Simulation summary

Formula; Space group; System; Functional; Remark; Result
AlB2As3; I-4m2; Cd substituting for Al, 1 in 9; DFT (LDA); doubtful: it includes the strain energy of another functional's geometry; substitution energy 1.11 eV
W4Os8Ga3Sn; I4/mmm; -; PET-OMAD-S (machine-learned potential); -; volume 14.6 Å³/atom
LaAuSTe; Pbcm, #57; S-site As (AsS), 1 out of 8; r2SCAN+D3(BJ); -; substitution energy 2.32 eV
NaCoNi2O6; C2/m; -; LDA+U; -; theoretical band gap 1.43 eV
Y6ZnSe5; C2/m, #12; neutral Y vacancy (VY) (site 1 of 2), vs. pure elements, 36 atoms/cell; hybrid DFT (HSE06); doubtful: it includes the strain energy of another functional's geometry; formation energy 2.00 eV
Y5S7; C2/m; P substituting for S (site 2 of 4), 1 in 21; hybrid DFT (HSE06); -; density of states within about 0.4 eV of the Fermi level 0.107 states/eV per atom
Zr3Ti5N8; R-3m; C substituting for N (site 3 of 4), 4.17% C; TASK; -; density of states within about 0.4 eV of the Fermi level 0.353 states/eV per atom
TiTa2Mo6; P-31m; Ag substituting for Mo, 1 in 18; DFT-PBEsol; -; substitution energy 2.13 eV
FeCoNi3; I4mm, #107; -; PET-OMat-S (machine-learned potential); -; "elastic constant C44 101.9 GPa; Poisson's ratio (Hill average) 0.314; longitudinal speed of sound in a polycrystal 5.631 km/s; transverse speed of sound in a polycrystal 2.934 km/s; elastic Debye temperature 439.9 K"
ZrTi3Cu2Au6; I4mm, #107; -; DFT (r2SCAN); -; formation energy -0.43 eV/atom
LaAuS2; C2/m, #12; -; r2SCAN+D3(BJ); doubtful; hole mass (harmonic mean over directions) 0.966 m_e
Ta6RhPt5(001) surface; Immm, #71; thickness t = 5.9 Å; hybrid DFT (HSE06); -; density of states within about 0.2 eV of the Fermi level 0.592 states/eV per atom
MgLa2Zn4In3; C222, #21; In-site Au (AuIn) (4-fold site), 1 out of 9; hybrid DFT (HSE06); -; density of states within about 0.4 eV of the Fermi level 0.371 states/eV per atom
strontium hafnium oxide; Pnma, #62; Hf-site Ca (CaHf), 1 out of 8; MS0; -; "net spin moment of the cell 2 μB; largest spin moment on one atom 0.225 μB"
Mg2RhAu; P4/mmm; (110) surface, 6.9 Å film; r2SCAN+D3(BJ)-ATM; -; theoretical band gap 0.00 eV
Al3N2As; P3m1, #156; neutral Al interstitial (Al_i), 48-site supercell; DFT (r2SCAN); -; density of states within about 0.4 eV of the Fermi level 0.118 states/eV per atom
SmRu2Ge2(100) surface; I4/mmm, #139; thickness t = 4.2 Å; PBEsol+DMFT; -; "largest lasting moment of a d shell in the paramagnet 0.317 μB; largest instantaneous moment of a d shell 1.538 μB; mass enhancement of the quasiparticles 1.332"
TaNb2W2Si10(010) surface; Fmmm, #69; thickness t = 8.0 Å; vdW-DF-cx; -; work function 4.41 eV
CaLaPTe(11-20) surface; R3m, #160; thickness t = 15.1 Å; SevenNet-0 (machine-learned potential); -; surface energy 0.80 J/m2
ZrPd2Au(100) surface; I4/mmm, #139; thickness t = 6.0 Å; DFT-PBEsol; -; density of states within about 0.2 eV of the Fermi level 0.894 states/eV per atom
beta-LiSn(001) surface; -; thickness t = 4.3 Å; DFT-PBEsol; -; work function 4.03 eV
RbVBr3; -; (10-10) slab, thickness of about 13 Å, with substitution of the outermost Rb by Cs; hybrid DFT (HSE06); -; theoretical band gap 3.07 eV
BaMg2AgIn; I4mm; neutral O interstitial, 45-atom cell; MN15-L; -; density of states within about 0.4 eV of the Fermi level 0.687 states/eV per atom
NiCuC4N4; -; neutral C-on-N antisite in a sheet, 20-atom cell; N12-SX; doubtful; theoretical widest gap near the Fermi level 1.659 eV